When CrV2WN4 [P-6m2] (+3% uniaxial strain along [0001]) is calculated with r2SCAN meta-GGA, the volume is 9.1 Å³ per atom.

When BaMnOsO6 [P312, No. 149] is calculated with SCAN, the largest spin moment on one atom is 2.742 μB.